DFT results

formula & symmetry & case & method & remark & result & expt. \\
\hline
Hg$_3$Pb$_3$S$_2$Se$_4$ & #8 & - & SevenNet-l3i5 (machine-learned potential) & - & lowest optical phonon at the zone centre (negative if imaginary) 15.96 cm⁻¹ & - \\
GaAl$_3$NPAs$_2$ & #8 & - & DFT-LDA & doubtful: it includes the strain energy of another functional's geometry & formation energy -0.57 eV/atom & - \\
Li$_2$C$_2$N$_2$SeS & #6 & - & PET-MAD-S 1.6 (machine-learned potential) & without LO-TO splitting & highest zone-center phonon frequency 2159 cm-1 & - \\
Ga$_2$Cu$_2$Sr & #129 & - & r2SCAN meta-GGA & - & volume 18.8 Å³/atom & - \\
zinc-blende SiGe & F-43m & - & GFN1-xTB (tight binding) & - & volume 23.1 Å³/atom & - \\
FeZn & P4/mmm & - & DFT (PBEsol) & - & net magnetic moment 1.15 μB/atom & - \\
InFe$_2$Ti & #123 & up-down-up-down spin configuration & r2SCAN meta-GGA & doubtful & volume 15.2 Å³/atom & - \\
Xe & #194 & under an applied pressure of 4.5 GPa & r²SCAN+D3(BJ)-ATM+SOC & - & mean electron effective mass 0.49 m_e & - \\
Sn$_3$Sc$_3$Si$_2$ & #189 & - & PET-OMat-S (machine-learned potential) & - & volume 21.3 Å³/atom & - \\
W$_4$Ti & #69 & - & TM & - & density of states within about 0.2 eV of the Fermi level 0.646 states/eV per atom & - \\
Pt$_2$SnTiS$_8$ & #12 & - & r²SCAN+SOC & - & calculated band gap 0.62 eV & - \\
LiAlO2 & I-42d & I-4 order & HSE06+BSE & - & refractive index at 589 nm with excitons 1.727 & LiAlO2 (orthorhombic, Pna21): refractive index = 1.615 (at 589 nm, greatest principal value) \\
ZnCd$_5$S$_5$Te & #156 & - & r2SCAN meta-GGA & without LO-TO splitting & highest zone-center phonon frequency 322 cm-1 & - \\
ZnTiSc$_2$N & #123 & [001] axis strained uniaxially by -1.5% & r²SCAN+rVV10 & - & density of states within about 0.2 eV of the Fermi level 0.460 states/eV per atom & - \\
CdZnCaSO$_6$ & #146 & - & DFT (PBEsol) & doubtful: the cells may differ in a second way, such as a distortion that only some of them made, so their differences needn't come from the stated change & volume 10.7 Å³/atom & - \\
Ti$_2$BaO$_5$ & #62 & +1.5% biaxial strain parallel to (100) & DFT (PBEsol) & - & hole mass (harmonic mean over directions) 4.761 m_e; energy relative to the unstrained cell 3.501 meV/atom; mean in-plane stress, positive in tension 2.884 GPa & - \\
elpasolite InKCs$_2$F$_6$ & - & - & PET-OMat-S (machine-learned potential) & - & shear modulus (Hill average) 14.56 GPa; Young's modulus (Hill average) 37.51 GPa; elastic constant C11 58.46 GPa; elastic constant C12 15.11 GPa; elastic constant C44 11.09 GPa; Poisson's ratio (Hill average) 0.288 & - \\
CS2 & P42/mnm & at 1 GPa & DFT-LDA & - & lowest optical phonon at the zone centre (negative if imaginary) 75.50 cm⁻¹ & - \\
Sn$_2$Au$_3$Co$_3$ & #6 & [010] axis strained uniaxially by -1% & HSE06 hybrid DFT & - & net magnetic moment 0.00 μB/atom & - \\
In$_3$MgBa & #119 & under an applied pressure of 1 GPa & MN15-L & - & density of states within about 0.2 eV of the Fermi level 0.329 states/eV per atom & - \\
SnVW$_2$S$_8$ & #44 & - & r2SCAN meta-GGA & - & net magnetic moment 0.11 μB/atom & - \\
rhombohedral CdUO$_4$ & - & - & mBEEF & doubtful: the result may have an error that comes from the set-up or the analysis & mean electron effective mass 3.86 m_e & - \\
MgTaPt2 & Fm-3m & - & MACE-MPA-0 (machine-learned potential) & - & lowest optical phonon at the zone centre (negative if imaginary) 25.00 cm⁻¹ & - \\
Mo$_{13}$Nb$_3$ & #38 & - & HSE06 hybrid DFT & doubtful: it includes the strain energy of another functional's geometry & formation energy -0.07 eV/atom & - \\